DFT results

- ZnS (Cm), Cd substituting for Zn (site 5 of 5), 1 in 15: DFT-LDA calculated widest gap near the Fermi level 1.818 eV, calculated gap between filled and empty levels 1.818 eV [lab value: undoped ZnS (β, zincblende, F-43m): band gap 3.84 eV]
- SnGe2SeTe2 (P3m1), As substituting for Se, 1 in 4: PW91 calculated widest gap near the Fermi level 0.207 eV, calculated gap between filled and empty levels 0.000 eV
- ScInAl$_{2}$N$_{4}$ (I$\bar{4}$): B3LYP calculated widest gap near the Fermi level 4.270 eV, calculated gap between filled and empty levels 4.270 eV
- GaTe, neutral Te antisite on the Ga site in a sheet, in-plane strain ε$_{xx}$ = ε$_{yy}$ = +2.4%, 36 atoms per cell: GGA-PBE calculated widest gap near the Fermi level 0.310 eV, calculated gap between filled and empty levels 0.000 eV
- ecandrewsite (ZnTiO$_{3}$): HSEsol calculated widest gap near the Fermi level 4.761 eV, calculated gap between filled and empty levels 4.761 eV [lab value: band gap 3.1 eV]
- BaTiO$_{3}$ (Amm2), neutral Ti vacancy, biaxially strained by +2.4% in the (001) plane, cell of 30 atoms: HSE06 hybrid DFT calculated widest gap near the Fermi level 2.864 eV, calculated gap between filled and empty levels 0.000 eV, net spin moment of the cell 4 μB, largest spin moment on one atom 0.501 μB [lab value: undoped BaTiO3 (tetragonal, P4mm): band gap 3.2 eV]
- MgGa$_{2}$O$_{4}$ (I4$_{1}$/amd), substitutional In impurity at the Ga site, 1 in every 8 substituted: HSE06@PBE (remark: doubtful: differences from other cells or methods may come from unequal k-meshes, smearings or other settings) calculated widest gap near the Fermi level 4.224 eV, calculated gap between filled and empty levels 4.224 eV
- sulvanite-type Cu$_{3}$TaS$_{4}$, substitutional As impurity at the S site, 25% As substitution: AM05 calculated widest gap near the Fermi level 1.675 eV, calculated gap between filled and empty levels 0.000 eV [lab value: undoped Cu3TaS4 (sulvanite, P-43m): band gap 2.75 eV]
- MgCdZnTe3 (P3m1): PBE+D3(BJ) calculated widest gap near the Fermi level 1.058 eV, calculated gap between filled and empty levels 1.058 eV
- TaSbV$_{2}$O$_{10}$ (P4), neutral Sb antisite on the vanadium site, 28-atom supercell: HSE06 hybrid DFT calculated widest gap near the Fermi level 3.403 eV, calculated gap between filled and empty levels 3.403 eV
- Cs2YAgCl6 (Fm-3m): HSE06 hybrid DFT calculated widest gap near the Fermi level 5.556 eV, calculated gap between filled and empty levels 5.556 eV
- t-ZrO$_{2}$, substitutional Nb impurity at the Zr site, 1 in every 8 substituted: GGA-PBEsol calculated widest gap near the Fermi level 3.362 eV, calculated gap between filled and empty levels 0.000 eV [lab value: undoped ZrO2 (tetragonal, P42/nmc): band gap 5.8 eV]